We ran DFT-r2SCAN on the point defect Au$_{\mathrm{Ge}}$ in orthorhombic copper germanate (site fraction 1/6) (remark: not the ground state; doubtful: the cells may be in different spin or electronic states, so their differences needn't come from the stated change) and found that its net spin moment of the cell is 3 μB.